{"compound": "diamond cubic Si", "space_group": "Fd-3m", "system": "Al on Si's site next to Zn on Si's site, charge 0, spin 1/2, about Cs symmetry, nucleus: Al with 3 Si at 2.40 to 2.41 Å and 1 Zn at 2.88 Å, part of the defect, 4.02 Å from the atom with the most spin", "method": "HSE06", "remark": "the cell is far too small for this state; the isotropic part lacks core polarization", "smallest-magnitude principal value of the ²⁷Al hyperfine tensor [MHz]": -2.13, "²⁷Al principal hyperfine constant A_ii (middle in magnitude) [MHz]": -8.02, "principal ²⁷Al hyperfine coupling of largest magnitude [MHz]": -10.7}
{"compound": "oxygen vacancy (V_O) in the vicinity of the Al₂O₃/Si(001) interface", "system": "d = 5.4 Å into a-Al₂O₃ from interface #1, Si(001) (upper face)/Al₂O₃, site CN = 4 (to Al)", "method": "TASK", "remark": "one site in one model; one charge is only metastable; the same calculation in HSE06 missed its lab check", "+1/0 trap level above the silicon valence band edge [eV]": 1.42}
{"compound": "O_i near the a-HfO₂/a-InGaZn₄O₇ interface", "system": "0.5 Å into the amorphous InGaZn4O7 from interface 1, bonded to 1 Ga + 1 Hf + 1 O at charge 0, bonded to 1 Ga + 1 Hf + 2 Zn at charge -2", "method": "HISS", "remark": "one site in one model; a metastable level in HSE06; the glass itself may hold the carrier; the same calculation in HSE06 missed its lab check", "thermodynamic transition level ε(0/-1) relative to the valence band maximum of amorphous InGaZn₄O₇ [eV]": 2.89}
{"compound": "beta-Si3N4", "space_group": "P63/m", "system": "interstitial H, charge -1, Cs symmetry, local vibrational mode: the highest of 3", "method": "HSE06 at r²SCAN's lattice", "harmonic vibrational frequency [1/cm]": 2069}
{"compound": "amorphous InGaZnO4 of low density (5.53 g/cm³)", "system": "In atom (with a share of the trapped electrons; neighbours O at 2.13, 2.19, 2.20 and 2.31 Å; nearest metal Zn at 2.52 Å; 3.7 Å from the defect) at an O vacancy holding one H (charge -1; as H on metal; the missing O was bonded to 1 In, 2 Ga and 1 Zn; nearest metals Ga at 1.8 Å, In at 2.5 Å, Ga at 2.5 Å, Zn at 2.7 Å and Zn at 2.9 Å)", "method": "r2SCAN", "remark": "not checked against measurements; a learned potential made the glass; it may ionize in a larger cell; metals trap two of the electrons, and in HSE06 such forms are almost never as stable as charge +1; includes a lasting rearrangement of the glass; without the cell's charged background, about 0.2 eV higher per unit of positive charge; with the core hole its sign may differ", "ΔE_B(In 1s, initial state) with respect to the pristine-film In average [eV]": -0.56, "change in the atom's initial-state In 1s binding energy on introducing the defect [eV]": -0.42}
{"compound": "amorphous HfO2", "system": "one Kr atom, at one cell's lowest site, centred 1.94 Å from the nearest atom of the undisturbed glass, closest contact Kr to O 2.70 Å", "method": "r²SCAN on r²SCAN+rVV10 geometries", "remark": "not checked against measurements; a learned potential made the glass; bonds of the glass change", "solution energy E_sol (gas-phase reference, negative = bound) [eV]": 2.66}
{"compound": "AsGaIn≡As• centre near the interface of Al₂O₃ on As-terminated In₀.₅Ga₀.₅As(001)", "system": "1.4 Å into the In0.5Ga0.5As from interface 2, the lower As-terminated (001) face of In0.5Ga0.5As against Al2O3, total charge 0, reaction: among the atoms of As• + HF, a step that breaks As-H and forms As-H", "method": "LC-ωPBE + transition-state theory with a kT/h prefactor", "remark": "one path at one site in one model; a more direct path may be much lower; the dangling bond's spin starts on another atom; more than one step, with one saddle converged; not checked against measurements", "log10 of the ZPE-corrected forward rate constant in s⁻¹ at 125 °C": -22.6, "log10 of the ZPE-corrected forward rate constant in s⁻¹ at 400 °C": -7.9}
{"compound": "diamond-cubic Ge", "space_group": "Fd-3m", "system": "Cr on Ge's site", "method": "HSE06", "remark": "a further charge may be stable; this method missed its lab check", "max. stable charge state q [e]": 0.00, "lowest stable net charge [e]": -1}
{"compound": "Ir", "space_group": "Fm-3m", "system": "interstitial S at the 1/2⟨110⟩ edge dislocation, Burgers vector 1/2⟨110⟩, line along ⟨112⟩, glide plane (111), one defect per 9.4 Å of line", "method": "RPBE on PBEsol geometries", "remark": "the same calculation in r2SCAN missed its lab check in other metals", "defect–dislocation binding energy, positive for attraction [eV]": 4.71}
{"compound": "amorphous Al₂O₃ surface with OH at an areal density of 7.2 nm⁻²", "system": "surface O atom (bonded to H and Al, and to Ge of the adsorbate; 0.1 Å below the adsorbate-free surface's top heavy atom) beside intact adsorbed GeCl4, adsorbate coverage of 0.90 per nm²", "method": "HSE06 ΔSCF on r²SCAN+rVV10 geometries", "remark": "its lab check passed, but had no case like this; one small patch, and a learned potential made the glass; the surface is metastable, as it has a lower form; a bond of the surface opens", "O 1s core-electron binding energy (CEBE) from the adsorbate-free substrate's vacuum level on a scale anchored to one measured line [eV]": 537.65, "O 1s CLS relative to the substrate component [eV]": 1.66}
{"compound": "a-Ta₂O₅ slab with 4.7 surface OH per nm²", "system": "reaction Ru(tmm)(CO)3 → Ru(tmm)(CO)2* + CO (Ru(tmm)(CO)3 = tricarbonyl(trimethylenemethane)ruthenium) at a full inhibitor layer of bis(dimethylamino)dimethylsilane (bound by SiMe2(NMe2)2 + H* → SiC4H12N* + C2H7N; 3.1 per nm²), 1.27 nm² supercell, gas pressure 10 Pa", "method": "transition-state theory on optB88-vdW//r²SCAN+rVV10", "remark": "not checked against measurements; from a constrained structure, not a true saddle; one patch of a glass that a learned potential made; the final products' energy is unknown; the slab has a lower form; with estimated vibrations", "log10 of the site-normalised net rate (s⁻¹) at 150 °C, parallel reactions not considered": -46.8, "log10 of the site-normalised net rate (s⁻¹) at 250 °C, parallel reactions not considered": -38.1, "log10 of the site-normalised net rate (s⁻¹) at 350 °C, parallel reactions not considered": -32.1}
{"compound": "a-In–Ga–Zn–O with cation ratio In:Ga:Zn = 2:2:1", "system": "O atom (of a hydroxyl; neighbours Zn at 1.99 Å (which has 4 O), In at 2.16 Å (6 O), In at 2.51 Å (6 O); H at 0.971 Å; 0.97 Å from the defect) at interstitial H (charge +1; as a hydroxyl; nearest metals Zn at 2.3 Å, In at 2.5 Å, Zn at 2.6 Å, In at 2.6 Å and In at 2.8 Å)", "method": "LAK on r²SCAN geometries", "remark": "such values missed their lab check; a learned potential made the glass", "C_Q (e²qQ/h) of ¹⁷O [MHz]": -6.31, "EFG asymmetry parameter η": 0.39}
{"compound": "amorphous In-Ga-O with In:Ga = 1:1", "system": "O atom (bonded to 2 In and 2 Ga; to 1 In and 2 Ga without the defect; 2.94 Å from the defect) at an O vacancy holding one H (charge +1; as H on metal; the missing O was bonded to 3 In; nearest metals In at 2.0 Å, In at 2.2 Å, In at 2.5 Å, Ga at 3.4 Å and In at 3.4 Å)", "method": "r2SCAN", "remark": "such values missed their lab check; a learned potential made the glass", "C_Q (e²qQ/h) of ¹⁷O [MHz]": -2.67, "EFG asymmetry parameter η": 0.48}
{"compound": "two-atom system of uncharged Cl and Re in free space", "system": "Φ = V/V_C, with V_C the bare-nucleus Coulomb repulsion, lowest electronic state found", "method": "scalar-relativistic r²SCAN", "remark": "not checked against measurements", "Coulomb screening factor for atoms 0.3 Å apart": 0.121, "Coulomb screening factor for atoms 0.35 Å apart": 0.0947, "Coulomb screening factor for atoms 0.4 Å apart": 0.0749, "Coulomb screening factor for atoms 0.45 Å apart": 0.0593, "Coulomb screening factor for atoms 0.5 Å apart": 0.0473, "Coulomb screening factor for atoms 0.6 Å apart": 0.0313}
{"compound": "gas-phase EI fragmentation TaF₃(NH₂) + e⁻ → [TaF₂(NH₂)]⁺ + F + 2e⁻", "method": "CCSD(T)//ωB97X-D3(BJ)", "remark": "not checked against measurements", "0 K thermochemical limit for the reaction [eV]": 12.87}
{"compound": "surface reaction Al(CH₃)₃Cl(ads) + TaCl₄(ads) → Al(CH₃)₂Cl(ads) + Ta(CH₃)Cl₄(ads) on Al-terminated Al₃Ta(110)", "method": "optB88-vdW//rev-vdW-DF2", "remark": "this method puts whole depositions too far uphill; the program warned about an electronic state", "surface reaction energy ΔE, each adsorbate in its own cell [eV]": 0.31}